DFT results

When ordered Hf0.5Zr0.5GeSb (P4mm, #99) is calculated with DFT (r2SCAN), the resistivity times mean free path along worst axis is 55.1 ×10⁻¹⁶ Ω m².
When Sr2IrPdIn4 (Amm2) is calculated with DFT (r2SCAN), the resistivity times mean free path along worst axis is 27.3 ×10⁻¹⁶ Ω m².
We ran DFT (r2SCAN) on TmCuSn (P63/mmc, #194) and found that its resistivity times mean free path along worst axis is 40.9 ×10⁻¹⁶ Ω m².
We ran DFT (r2SCAN) on Ba2Pd5Pt5 (Pmmm, #47) and found that its resistivity times mean free path along worst axis is 19.4 ×10⁻¹⁶ Ω m².
We ran DFT (r2SCAN) on La4CoInTe (Cmcm) and found that its resistivity times mean free path along worst axis is 44.1 ×10⁻¹⁶ Ω m².
We ran DFT (r2SCAN) on ScHfZr14 (Amm2, #38) and found that its resistivity times mean free path along worst axis is 29.3 ×10⁻¹⁶ Ω m².
When Ru6ZnSi5 (Immm) is calculated with DFT (r2SCAN), the resistivity times mean free path along worst axis is 15.3 ×10⁻¹⁶ Ω m².
We ran DFT (r2SCAN) on Sr2Pt4Al3Ge (P-4m2, #115) and found that its resistivity times mean free path along worst axis is 32.3 ×10⁻¹⁶ Ω m².
We ran DFT (r2SCAN) on C14 Laves phase YbMg2 and found that its resistivity times mean free path along worst axis is 16.5 ×10⁻¹⁶ Ω m².
We ran r²SCAN+rVV10 on Y3TiBi5 (P63/mcm, #193) and found that its resistivity times mean free path along worst axis is 56.7 ×10⁻¹⁶ Ω m².
We ran DFT (r2SCAN) on Zr3Rh2IrGa3 (P-62m, #189) and found that its resistivity times mean free path along worst axis is 25.6 ×10⁻¹⁶ Ω m².
When Ta4AlB10 (P6/mmm, #191) is calculated with DFT (r2SCAN), the resistivity times mean free path along worst axis is 16.9 ×10⁻¹⁶ Ω m².